DFT results

2H-barium nickel trioxide (P63/mmc), temperature: 900, bands: hse06, carriers: electrons, doping: 19 | phonons at Γ and the response to a field (r2SCAN+U) | ħω_po: 30 meV